## thermal ALD of Ru on Ru(0001) from Ru(PhEt)(chd), then HCOOH, doses: 10 Pa for 2 s then 100 Pa for 10 s, with 5 s purges, PhEt: ethylbenzene, chd: 1,3-cyclohexadiene
a mean-field microkinetic model on optB88-vdW//rev-vdW-DF2 (worse than guessing on published processes) results
remark: this model missed its lab check; the model has no sink for the precursor's carbon, so any that stays limits growth; no sign that the precursor is stable
upper temperature limit of the ALD window (scanned from 50 to 400 °C): 400 °C

## thermal ALD of Ir on Ir(111) using Ir(C$_2$H$_4$)$_2$(acac) and H$_2$O$_2$, doses: 10 Pa for 2 s then 100 Pa for 10 s, with 5 s purges, acac: acetylacetonate
a mean-field microkinetic model on optB88-vdW//rev-vdW-DF2 (worse than guessing on published processes) results
remark: this model missed its lab check; the model has no sink for the precursor's carbon, so any that stays limits growth; no sign that the precursor is stable; near this end, the outcome rests on a by-product's vapour pressure, which is very unsure
upper temperature limit of the ALD window (scanned from 50 to 400 °C): 350 °C

## Rh thermal ALD on Rh(111) with an (EtCp)Rh(cod)–N$_2$O pulse sequence, doses: 10 Pa for 2 s then 100 Pa for 10 s, with 5 s purges, cod: 1,5-cyclooctadiene
a mean-field microkinetic model on r²SCAN+rVV10//rev-vdW-DF2 (worse than guessing on published processes) results
remark: this model missed its lab check; the model has no sink for the precursor's carbon, so any that stays limits growth; no sign that the precursor is stable; the slab's lower magnetic state isn't used
upper temperature limit of the ALD window (scanned from 50 to 400 °C): 400 °C